* gaseous TaF3: r²SCAN-D4//PBE0-D3(BJ) singlet–triplet gap, E(triplet) − E(singlet) 34.1 kJ mol⁻¹